## polar o-ZrO₂ with 3.12% of the cations replaced by Ca and 1.56% of the O sites left vacant as compensation, film orientation (111), +2% biaxial strain, single quasi-random Zr₃₁CaO₆₃ supercell, lowest unconstrained path located for switching 32 formula units
r2SCAN+rVV10 results
saddle-point volume per cation site: 34.48 Å3
calculated band gap Eg (at the transition state): 4.29 eV

## chain-C6(ad) → 2 CCC(ad) on iridium (211), chain-C6: a chain of bare carbon atoms
RPBE//rev-vdW-DF2 results
remark: not checked against measurements
energy change of the surface reaction, each species adsorbed on its own: -0.45 eV